- clean Cu(111), one impact of a neutral 25 eV H atom, incident along the normal, on a line that passes 0.71 Å from Cu at the top and 1.90 Å from Cu at the top, slab at 0 K: r2SCAN molecular dynamics (remark: one trajectory, not a mean; leaves out the loss to the electrons, which may be larger) nearest approach of the impinging particle to any copper atom 0.82 Å